formula  symmetry  system  method  remark  result
the reaction 2 HfSi(s) + SiH2I2(g) → 3/2 HfSi2(s) + 1/2 HfI4(g) + H2(g)  -  -  RPBE//rev-vdW-DF2  this method missed its lab check, putting depositions too far uphill  electronic contribution to the reaction energy -0.50 eV; Gibbs free energy of reaction at 200 °C and 1 bar partial pressure of each gas -0.74 eV; Gibbs free energy of reaction at 300 °C and 1 bar partial pressure of each gas -0.78 eV; Gibbs free energy of reaction at 400 °C and 1 bar partial pressure of each gas -0.83 eV
cubic ZnSe (zinc(II) selenide)  F-43m, #216  (111) slab, 19.6 Å slab with stepped termination, surface cell a = 8.02 Å, b = 8.02 Å, γ = 60°, one of its two surfaces, Se site at depth 0.82 Å from the outermost atom  r²SCAN  may depend on the slab's thickness  net Bader charge -0.85 e; minimum Se-Zn distance 2.391 angstrom
the reaction Ir(cod)(Cp)* → Ir(cyclo[CCH2CH2CHCHCH2CH2CH])(Cp)* + H* on Ir(111) precovered with 1.2 (Cp) per nm²  -  1.61 nm² cell, cod: 1,5-cyclooctadiene  r²SCAN+rVV10//rev-vdW-DF2  the same calculation in rev-vdW-DF2 missed its lab check on clean surfaces' barriers; it binds differently on the clean surface  TS energy shift, covered minus clean surface, gas-referenced 0.65 eV
2H-WSe2  P63/mmc  O on Se's site next to Ta on W's site, 2H polytype, at the measured lattice, charge -1, Cs symmetry, local vibrational mode: the 4th highest of 4, mostly of atoms other than the defect's O, in a phonon gap  r²SCAN  its lab check passed, but had no case like this  harmonic frequency ω 159 cm⁻¹
hydroxylated α-Al2O3(0001) surface with 15.3 nm⁻² of bridging OH  -  reaction O-H* + InEt3 → O-InEt2* + C2H6 (first ligand exchange), lateral cell size 1.37 nm²  r²SCAN+rVV10  -  top of the slab's occupied states referenced to vacuum before the step -5.57 eV; vacuum-aligned lowest empty level of the slab before the surface reaction -0.60 eV; surface-normal dipole of the simulation cell at the TS minus that of the surface before reaction (positive outwards) -0.32 e Å
a-Ta2O5 (4.7 OH/nm²)  -  C atom (bonded to 2 H, C and S) of intact adsorbed EtSH, coverage = 0.79/nm2  PBEsol ΔSCF on r²SCAN+rVV10 geometries  its lab check passed, but had no case like this; one small patch, and a learned potential made the glass; the surface is metastable, as it has a lower form  C 1s binding energy (referenced to the vacuum level of the adsorbate-free surface, calibrated to one measured line) 290.44 eV
2H-aluminum nitride  -  Ge on the Al site adjacent to Ti on the Al site, charge -1, spin 1/2, about Cs symmetry, nucleus: N with 3 Al at 1.80 to 2.00 Å and 1 Ti at 1.88 Å, 1.88 Å from the atom with the most spin  PBEsol on HSE06 geometries  -  ¹⁴N Fermi contact hyperfine constant -3.00 MHz; dipolar hyperfine coupling T of ¹⁴N (A∥ = A_iso + 2T) -0.40 MHz; e²Qq/h (¹⁴N) 0.88 MHz; spin density integrated over the atom's Voronoi cell -0.004 electrons
a-InGaZnO (In:Ga:Zn = 5:1:6)  -  O atom (of a hydroxyl; neighbours Zn at 2.05 Å (which has 4 O), In at 2.18 Å (6 O), In at 2.22 Å (5 O); H at 1.020 Å; 1.02 Å from the defect) at interstitial H (charge +1; as a hydroxyl; nearest metals Zn at 2.2 Å, In at 2.5 Å, Zn at 2.5 Å, In at 2.5 Å and In at 2.6 Å), spectrum broadened by 1 eV, photon energies calibrated using the experimental ZnO peak  r²SCAN with a full core hole  such values missed their lab check; a learned potential made the glass  O K-edge absorption threshold (taken at a cross-section of 0.25 Mb) 533.09 eV; absorption-weighted mean photon energy ⟨E⟩ at the O K edge from 528 to 548 eV 539.66 eV; photon energy of the 1st of 2 absorption maxima at the oxygen K edge 534.4 eV; absorption peak position E_peak at the O K edge (peak 2 of 2) 539.5 eV
perovskite SrZrO3  -  (111) film at 0% biaxial strain, space group Pnma, pseudocubic axes a ≤ b ≤ c  r²SCAN+rVV10  this method missed its lab check; r2SCAN+rVV10 missed a lab check of how strain shifts anatase's soft mode  relative contribution of the soft mode to the lattice dielectric constant along b 0.22; soft-mode fraction of the ionic dielectric tensor component ε_ion,cc 0.22
zincblende gallium antimonide  -  Ni on the Ga site, total spin moment of 2 μB in the -1 charge state and 1 μB in the -2 charge state  HISS  -  mass-weighted structural difference ΔQ = (Σ m_i ΔR_i²)^½ between charge states -1 and -2 2.74 amu^½ Å; max. atomic displacement, -1/-2 0.13 angstrom
Ru(0001) (clean)  -  band of the antisymmetric N-C stretch of CH3 bonded to N (mixed with the rock of CH3 bonded to N; one mode per cell) at the reacting site before the step NMe2* → NMe* + CH3* (earlier: NMe2 is adsorbed alone), A_cell = 1.0 nm²  rev-vdW-DF2  such values missed their lab check in r2SCAN+rVV10  harmonic frequency ω 1105 cm⁻¹
In-Zn-O in the amorphous phase (In:Zn at. ratio 2:1)  -  In atom (bonded to 6 O at 2.08 to 2.37 Å), undefected host, quenched structure no. 7  r²SCAN with semicore states  such values missed their lab check, which had only other elements; a learned potential made the glass  ¹¹⁵In quadrupolar coupling constant C_Q -262 MHz
a-InGaZnO (In:Ga:Zn = 3:2:1)  -  O atom (bonded to 1 In, 1 Ga and 1 Zn; 3.98 Å from the defect) at an O vacancy (charge 0; the missing O was bonded to 2 In, 1 Ga and 1 Zn; nearest metals Zn at 1.5 Å, Ga at 1.7 Å, In at 2.2 Å, In at 2.7 Å and In at 3.2 Å)  r²SCAN  not checked against measurements; a learned potential made the glass; with the core hole its sign may differ  initial-state contribution to the O 1s binding energy shift from the average over O atoms in the defect-free film -0.20 eV; initial-state oxygen 1s core-electron binding energy minus that of the same atom without the defect -0.03 eV
gaseous TaCl3(OiPr)2⁻  -  doublet, anion of: trichlorodiisopropoxotantalum  ωB97X-D3(BJ)  -  Hirshfeld charge on Ta 0.54 e; algebraically smallest Hirshfeld charge of an individual chlorine atom -0.37 e; highest net charge on an individual chlorine atom from Hirshfeld population analysis -0.32 e; Hirshfeld charge on each isopropoxo ligand -0.26 e; unpaired spin population on tantalum from Hirshfeld analysis 0.79; lowest Hirshfeld spin population among the chlorine atoms 0.05
unmodified gold (111)  -  ordered monolayer of the sulfonic acid C10H5F17O3S (R-SO3H → RSO3* + ½ H2, R = 1H,1H,2H,2H-perfluorodecyl), 3.43 molecules per square nanometre, with 1 in the computational cell  BEEF-vdW on rev-vdW-DF2 geometries  not checked against measurements; without the herringbone reconstruction  reaction energy per molecule relative to the uncoated surface and gas-phase molecules (negative = favorable) -0.79 eV; work function of the bare surface 5.37 eV
the reaction Al(CH3)2Cl* → Al(CH3)2* + Cl* on Al-terminated Al3Ta(110) precovered with 8.6 Cl per nm²  -  1.4 nm² cell  harmonic transition-state theory on optB88-vdW//rev-vdW-DF2  the same calculation in rev-vdW-DF2 missed its lab check on clean surfaces' barriers; the surface itself rearranges; an adsorbed state may be short-lived; the layer has a lower arrangement that the search missed; the layer rearranges into a higher form than its reference, and a lower one may exist; may include a further rebuilding of the surface; may be too fast, as any rise to the separated fragments isn't counted; the reactant is unbound in this method, so this means little  base-10 logarithm of the forward reaction rate constant in s⁻¹ at 200 °C 5.4; base-10 logarithm of the forward reaction rate constant in s⁻¹ at 300 °C 7.0; base-10 logarithm of the forward reaction rate constant in s⁻¹ at 400 °C 8.1